Simulation summary

| Crystal | Symmetry | Functional | Remark | Mixing energy relative to NiSi2 and RhSi2 in the Fm-3m structure [meV/atom] |
|---|---|---|---|---|
| RhNi3Si8 | Pm-3m | PBEsol | doubtful | -21.96 |